First-principles data

Ti₄Co₅Ni (space group P4/mmm), ε_biax = +1% in the (110) plane / PBEsol / density of states within about 0.2 eV of the Fermi level 1.179 states/eV per atom / spin polarisation near the Fermi level -18.88 % / largest spin moment on one atom 0.501 μB / energy relative to the unstrained cell 2.722 meV/atom / mean in-plane stress, positive in tension 3.357 GPa
Be₂TaVC₂ (space group P6̄m2), ε_biax = +0.75% in the (101̄0) plane / r2SCAN / density of states within about 0.2 eV of the Fermi level 0.454 states/eV per atom
HfSn2 (space group P6222), +2.4% biaxial strain in the (0001) plane, other dimensions held / r2SCAN+SOC / density of states within about 0.2 eV of the Fermi level 0.414 states/eV per atom / mean in-plane stress, positive in tension 5.036 GPa
TlTaSe₄ (space group P6̄m2) / rev-vdW-DF2 / density of states within about 0.2 eV of the Fermi level 0.832 states/eV per atom